Within r2SCAN, a neutral vacancy on the Al sublattice (next to 6 Al, 2 Pd and 6 Ru) in Al4PdRu3 (space group Pmmm) (32-atom host supercell) is found to have a mean radial shift ⟨Δr⟩ of the defect's first neighbours (negative if inward) of -0.022 angstrom and a maximum change in position of a host atom of 0.097 angstrom.
Within r2SCAN, a neutral C-on-N antisite in CMoNNb (space group P-6m2) (32-atom host supercell) is found to have a mean radial shift ⟨Δr⟩ of the defect's first neighbours (negative if inward) of -0.006 angstrom and a maximum change in position of a host atom of 0.021 angstrom.
A neutral Sb vacancy (site 1 of 2) in In2PSb (space group P1) (36-atom cell) was studied in r2SCAN, where its mean radial shift ⟨Δr⟩ of the defect's first neighbours (negative if inward) equals -0.330 angstrom and its maximum change in position of a host atom equals 0.865 angstrom.
A neutral vacancy on the Cu sublattice in Cl2CuGaI2 (space group P1) (36-atom host supercell) was studied in r2SCAN, where its mean radial shift ⟨Δr⟩ of the defect's first neighbours (negative if inward) equals 0.075 angstrom and its maximum change in position of a host atom equals 0.297 angstrom.
Within r2SCAN, a neutral vacancy on the Ba sublattice (next to 3 O and 3 S) in Ba3OS2 (space group P-3m1) (24-atom host supercell) is found to have a mean radial shift ⟨Δr⟩ of the defect's first neighbours (negative if inward) of 0.220 angstrom and a maximum change in position of a host atom of 0.364 angstrom.
A neutral O vacancy (site 3 of 3) in Sr3Ta2O7 (space group I4/mmm) (24-atom cell) was studied in r2SCAN, where its mean radial shift ⟨Δr⟩ of the defect's first neighbours (negative if inward) equals -0.404 angstrom and its maximum change in position of a host atom equals 0.406 angstrom.
Within r2SCAN, a neutral vacancy on the La sublattice (18-fold site) in BLaNi3Pd (space group P6/mmm) (36-atom host supercell) is found to have a mean radial shift ⟨Δr⟩ of the defect's first neighbours (negative if inward) of -0.033 angstrom and a maximum change in position of a host atom of 0.409 angstrom.
Within r2SCAN, a neutral In vacancy (next to 1 S and 3 Te) in In2Ga2STe5 (space group Cm) (30-atom cell) is found to have a mean radial shift ⟨Δr⟩ of the defect's first neighbours (negative if inward) of -0.085 angstrom and a maximum change in position of a host atom of 1.062 angstrom.